Computed values

SrPb5Te6 [C2/m]
functional: PBEsol
hole conductivity effective mass (directional harmonic mean): 0.185 m_e

AlFe$_{3}$InSi$_{3}$ [P-1, #2], under biaxial strain of +1% in the (001) plane
functional: HSE06
computed band gap: 0.94 eV

GaNi$_{5}$Si [P4/mmm, #123]
functional: PBEsol+DMFT
computed band gap: 0.00 eV

AlBa [P-1, #2]
functional: SevenNet-0 (machine-learned potential)
K$_{0}$: 23 GPa

Ge$_{10}$H$_{16}$O$_{5}$ [P1, #1], at 2 GPa
functional: mTASK
computed E$_{g}$ (direct): 4.819 eV

rock-salt GeS [Fm-3m], at 2 GPa
functional: r2SCAN+rVV10
remark: doubtful
elastic stiffness constant C$_{12}$: 15.34 GPa
ν$_{H}$: 0.224

C$_{4}$H$_{9}$PO$_{4}$Se [Pc, #7]
functional: HSE06+D3
computed E$_{g}$ (direct): 5.104 eV

alpha-lithium antimonide, under biaxial strain of +1.2% in the (0001) plane
functional: GW (G0W0@PBEsol)
computed band gap: 1.13 eV
measured: Li3Sb (hexagonal, P63/mmc): band gap = 1.0 eV (n-type)

rock-salt NbC [Fm-3m]
functional: r2SCAN
unit cell dimension a: 4.482 Å
ρ$_{calc}$: 7.741 g/cc
average nearest-neighbor distance ⟨d$_{NN}$⟩: 2.241 Å
minimum first-shell coordination distance d$_{min}$ of C: 2.241 Å
maximum distance from C to its first-shell neighbors: 2.241 Å
measured: a = 4.461 Å (γ, fcc (rock-salt)), density = 7.7 g/cm³

chloroform (CHCl$_{3}$) [P6$_{3}$, #173], at 8 GPa
functional: GLLB-SC
remark: doubtful
hole conductivity effective mass (directional harmonic mean): 2.689 m_e

Zr3Ni3Ge2Si [P-62m]
functional: r2SCAN+rVV10
computed band gap: 0.00 eV

AlAgMo2O8 [P-3m1]
functional: DD-r2SCANH
computed E$_{g}$ (direct): 6.474 eV

NbS$_{8}$Ta$_{2}$Ti [P2/m, #10]
functional: r2SCAN+D3(BJ)-ATM
average DOS within approximately ±0.4 eV of the Fermi level: 0.474 states/eV per atom

RhTa$_{5}$ [Cmmm, #65], uniaxial [100] strain of +2%
functional: PBEsol
volume: 16.9 Å³/atom

ordered CdS$_{0.4}$Se$_{0.6}$ [I4/mmm, #139]
functional: optB88-vdW
average DOS within approximately ±0.2 eV of the Fermi level: 0.239 states/eV per atom

C$_{6}$H$_{2}$Cl$_{4}$ [P2$_{1}$/c, #14]
functional: rVV10
average distance from the Cl site to the atoms in its nearest-neighbour shell: 1.739 Å